Computed values

Crystal & System & Theory & Remark & Energy of the segregated solute minus that of the solute on a substitutional site in bulk W [eV] \\
\hline
S segregated at the Σ5 (210)[001] symmetric tilt grain boundary in bcc W & W-site substitution at the site of greatest compression, GB area per solute 0.90 nm² & r²SCAN & this method missed its lab check & -1.50 \\
F at the coherent interface of W(001) with TiN(001) & most stable interstitial site that displaces no host atom, one solute atom per 0.80 nm², matched at 1:1 surface cells, rotated by 0°, TiN strained by 5.9% and 5.9% & r²SCAN & not checked against measurements; an idealized interface, with no sites tried inside the TiN; a lower, rearranged form isn't counted & -2.11 \\